With PBEsol, we obtain for BiLaO3 (0 1 0) [P21/c] (film 6.3 angstroms in thickness) a VBM depth below vacuum of 4.9 eV.

Calculations on an aluminum dopant on a nickel site (site 3 of 3) in Ni7Nb [P-6m2] (1 in every 21 substituted) with HSE06 yield a DOS within ~0.4 eV of E_F of 0.492 states/eV per atom.